First-principles data

crystal & case & theory & remark & formation energy of the defect with charge 0 [eV] & formation energy of the defect with charge -1 [eV] \\
\hline
amorphous Ga2O3 & Zn on Ga's site, mean over sites, Fermi level at the valence band's top, against hcp Zn and α-Ga & r²SCAN & the same calculation in HSE06 failed its lab check; a learned potential made the glass & 2.77 & 3.24 \\